{"formula": "tantalum tungsten nitride (TaW₄N₅)", "sg": "P6̄m2, No. 187", "xc": "v2-sregTM", "density of states within about 0.4 eV of the Fermi energy [states/eV per atom]": 0.450}
{"formula": "awaruite (Ni₃Fe)", "case": "Fe-site Re, sublattice concentration 1/8", "xc": "r2SCAN+rVV10", "density of states within about 0.4 eV of the Fermi energy [states/eV per atom]": 0.668, "spin polarization P close to the Fermi level [%]": -45.23, "total magnetization of the cell [μ_B]": 38.77, "maximum site-projected spin moment [μ_B]": 3.273}
{"formula": "Pd3Zn2Al2", "sg": "R-3m", "xc": "mTASK", "density of states within about 0.2 eV of the Fermi energy [states/eV per atom]": 0.222}
{"formula": "intermetallic Ta₂Co", "sg": "I4/mcm, No. 140", "case": "(100) facet, 6.1 Å thick film", "xc": "r²SCAN", "average nearest-neighbor distance ⟨dNN⟩ [Å]": 2.470, "vertical distance between the film's topmost and bottommost nuclei [Å]": 4.524, "shortest interatomic distance [Å]": 2.397}
{"formula": "B2 RhAl", "sg": "Pm-3m", "case": "Zn substituting for Rh, 1 in 32", "xc": "r²SCAN", "a-axis lattice constant [Å]": 2.980, "average of the 8 shortest interatomic distances from the doping site [Å]": 2.605, "ΔV_atom/V_atom [%]": 0.282}
{"formula": "RuNi5", "sg": "Pmmn", "case": "(010) surface, 7.5 Å film", "xc": "r²SCAN", "average nearest-neighbor distance ⟨dNN⟩ [Å]": 2.425, "vertical distance between the film's topmost and bottommost nuclei [Å]": 6.064, "shortest interatomic distance [Å]": 2.385}
{"formula": "HfZr2S4Se2", "sg": "P-3m1", "case": "Br substituting for Se, 1 in 8", "xc": "r2SCAN+rVV10", "remark": "doubtful", "computed largest Eg near the Fermi energy [eV]": 0.687}
{"formula": "Ge1 O6 Ti2", "sg": "P4₂/mnm, No. 136", "case": "Ti-site Bi, sublattice concentration 1/8", "xc": "GGA-PBEsol", "substitution energy [eV]": 7.31}
{"formula": "At4 Mg1 Sn1", "sg": "C2/m, No. 12", "case": "two-dimensional (2D) nanosheet, 1L", "xc": "HSE06+D3", "electron affinity χ [eV]": 3.29}
{"formula": "intermetallic Ti₂TaMo₆", "sg": "C2/m, No. 12", "case": "(010) facet, 19.8 Å thick film", "xc": "rMS-RPBEl", "WF [eV]": 4.55}
{"formula": "HgZn3S2Se2", "sg": "P3m1", "xc": "HSE", "computed largest Eg near the Fermi energy [eV]": 1.077, "computed energy separation between the highest filled and lowest empty states [eV]": 1.077}
{"formula": "rock salt GaTe", "case": "Ga-site Zn, sublattice concentration 1/27", "xc": "PET-MAD-S 1.6 (machine-learned potential)", "substitution energy [eV]": -0.18}
{"formula": "intermetallic Ba₂CuGa₇", "sg": "P4mm, No. 99", "case": "neutral interstitial Ba, 30-atom supercell, elemental reference states", "xc": "r2SCAN+SOC", "remark": "doubtful: it includes the strain energy of another functional's geometry", "defect formation energy [eV]": 4.16}
{"formula": "intermetallic FeCo₅Pt₄", "sg": "Amm2, No. 38", "xc": "GGA-PBEsol", "net spin moment [μB per atom]": 1.30}
{"formula": "As1 H1 Rb2 Zn1", "sg": "P2₁/m, No. 11", "case": "(100) facet, 13.4 Å thick film", "xc": "r2SCAN+SOC", "surface energy [J/m2]": 0.13}
{"formula": "Ge1 Mg1 O3 Sn1", "sg": "Cm, No. 8", "xc": "r2SCAN-L", "optical transition energy (median) [eV]": 5.242}
{"formula": "intermetallic Pd₁₈Tl₂In₂₅", "sg": "R3m, No. 160", "case": "distant dopant pair", "xc": "HSE", "density of states within about 0.4 eV of the Fermi energy [states/eV per atom]": 0.227}
{"formula": "CaIr2In7", "sg": "I4/mmm", "case": "(100) surface, 6.8 Å film", "xc": "HSE", "WF [eV]": 4.04}
{"formula": "intermetallic WRh₃", "sg": "C2/m, No. 12", "case": "neutral missing Rh atom (site 2 of 3), 32-atom supercell", "xc": "r²SCAN", "density of states within about 0.4 eV of the Fermi energy [states/eV per atom]": 0.708}
{"formula": "P1 Sb2 Y3", "sg": "I4/mmm, No. 139", "xc": "GGA-PBEsol", "V/N [A^3/atom]": 26.4}
{"formula": "Al1 In5 N1 P5", "sg": "Cm, No. 8", "xc": "mTASK", "computed largest Eg near the Fermi energy [eV]": 0.344, "computed energy separation between the highest filled and lowest empty states [eV]": 0.344}
{"formula": "Ba3LaTe4", "sg": "Cmmm", "xc": "HSEsol", "density of states within about 0.4 eV of the Fermi energy [states/eV per atom]": 0.279}
{"formula": "Ge4 Mo2 Si2 W1", "sg": "Fmm2, No. 42", "case": "Ge-site C (next to 4 Ge, 2 Mo, 1 Si and 3 W), x_C = 25%", "xc": "OFR2", "density of states within about 0.4 eV of the Fermi energy [states/eV per atom]": 0.378}
{"formula": "ordered In₀.₂₅Al₀.₇₅P₀.₅As₀.₅", "sg": "Cm, No. 8", "case": "(010) facet, 4.0 Å thick film", "xc": "N12-SX", "VBM depth below vacuum [eV]": 6.08}
{"formula": "Br1 Sb1 Sr2", "sg": "R3̄m, No. 166", "xc": "HSE12", "computed bandgap energy [eV]": 1.86}
{"formula": "ScZrCoSi2", "sg": "C2/m", "case": "neutral Co-on-Zr antisite, 30-atom cell, from the pure elements", "xc": "r²SCAN", "defect formation energy [eV]": 2.87}
{"formula": "intermetallic Ir₃Ni", "sg": "Pmmm, No. 47", "case": "(110) facet, 8.7 Å thick film", "xc": "GGA-PBEsol", "density of states within about 0.2 eV of the Fermi energy [states/eV per atom]": 1.266}
{"formula": "ZrGa2-type TiAl₂", "case": "Al-site Co (site 3 of 3), sublattice concentration 1/24", "xc": "r²SCAN", "density of states within about 0.4 eV of the Fermi energy [states/eV per atom]": 0.522}
{"formula": "Si1 Te5 Y5", "sg": "C2/m, No. 12", "xc": "BEEF-vdW", "density of states within about 0.4 eV of the Fermi energy [states/eV per atom]": 0.261}
{"formula": "ordered In₀.₁₂₅Ga₀.₃₇₅Al₀.₅N", "sg": "P3m1, No. 156", "case": "Al-site Zn (site 4 of 4), sublattice concentration 1/12", "xc": "PET-OMat-S (machine-learned potential)", "substitution energy [eV]": 3.86}
{"formula": "Ba1 O5 Se2", "sg": "C2/c, No. 15", "case": "two-dimensional (2D) nanosheet, 1L", "xc": "r2SCAN+D3(BJ)", "remark": "doubtful", "hole conductivity effective mass (directional harmonic mean) [m0]": 5.888}
{"formula": "silver chromium oxide (Ag₂CrO₂)", "case": "thin film exposing the (101̄0) face, roughly 10 angstroms thick", "xc": "PBEsol+DMFT", "maximum PM-phase persistent d-shell moment [μ_B]": 2.877, "largest instantaneous d-shell moment m_inst [μ_B]": 3.037}